Computed values

TiN (100), bare, reaction [C2H3O2]* + MoOCl4 → Cl* + [C2H3O2]MoOCl3* at a full inhibitor layer of acetic acid (bound by AcOH → C2H3O2* + ½ H2; 5.6 per nm²), 10 Pa gas pressure, 1.78 nm² cell / transition-state theory on rev-vdW-DF2//r2SCAN+rVV10 (remark: not checked against measurements; an unconfirmed saddle; each molecule is taken to wait as the bound ion; the adsorbed precursor is ionized, so this holds only at about one per cell; with estimated vibrations) / Arrhenius E_a of the reaction from the adsorbed state at 400 °C 2.31 eV / log10 of the rate constant from the adsorbed state in s⁻¹ at 400 °C -6.4 / log10 of the forward rate per site in s⁻¹ at 400 °C, ignoring the reverse reaction -7.2
α-cristobalite SiO2(101) with 4.9 single silanols per nm², etch step (*O)3SiF + HCl(g) + H2O(g) → (*O)2SiClF + *OH + H2O(g) (HCl breaking the Si-O back bond, with H2O as the proton's relay), 1.63 nm² cell / transition-state theory on rev-vdW-DF2//r2SCAN+rVV10 (remark: r2SCAN+rVV10 missed its lab check on barriers; a lower adsorbed state, with the proton already passed, may exist; the products lie above the transition state) / log₁₀[k(25 °C)/s⁻¹] for reaction from the adsorbed complex -15.3 / log₁₀[k(250 °C)/s⁻¹] for reaction from the adsorbed complex -3.2 / log₁₀[k(600 °C)/s⁻¹] for reaction from the adsorbed complex 3.2
h-BN (P6₃/mmc), gadolinium incorporated on the boron sublattice / r2SCAN+rVV10 with HSE06 band edges + a polaron self-interaction correction (remark: may be too deep; the host's gap may be too narrow; 4f levels left out) / transition level ε(0/+1) measured from the VBM 1.18 eV / transition level ε(0/+1) measured down from the CBM 4.33 eV
AlH2(dmap) adsorbed on Cu(111), dmap: 1-dimethylamino-2-propoxide / detailed balance with unit sticking on RPBE//rev-vdW-DF2 (remark: the same calculation in rev-vdW-DF2 missed its lab check on binding energies; some starts fell apart, so it may be short-lived) / base-10 logarithm of the desorption rate constant in s⁻¹ at 200 °C 12.2 / base-10 logarithm of the desorption rate constant in s⁻¹ at 300 °C 13.1 / base-10 logarithm of the desorption rate constant in s⁻¹ at 400 °C 13.7
surface reaction CCHCHCHCCH₂CH₂CHO* + O* ⟶ CCHCHCHCCH₂CH₂CO* + OH* on the Rh(111) slab / optB88-vdW//rev-vdW-DF2 (remark: not checked against measurements) / reaction energy at infinite separation of the adsorbed species -0.37 eV
dissociation of gaseous Fe(CO)₂(NO) into Fe(CO)(NO) and CO / PBE0-D3(BJ)//ωB97X-D3(BJ) (remark: not checked against measurements) / BDE(0 K) 1.35 eV
the aqueous cleavage of the Si-O bond of Si(OSiH3)2F-OSiH3 (a cluster model of SiO2) by water (helped by HF), 3 further explicit waters, etchant at 1 mol/L, associative path / B3LYP-D4/C-PCM (remark: this method missed its lab check) / free energy rise between the two structures that determine the ωB97M-V barrier (25 °C) 78.2 kJ/mol
wurtzite ZnO (P63mc), Cu on Zn's site next to interstitial H, charge +1, spin 1/2, about Cs symmetry, nucleus: Zn with 4 O at 1.97 to 2.02 Å, 3.56 Å from the atom with the most spin / PBEsol on HSE06 geometries (remark: the isotropic part lacks core polarization) / a_iso(⁶⁷Zn) -0.03 MHz / Zn-67 anisotropic HFCC A_dip (A∥ = A_iso + 2A_dip) 1.21 MHz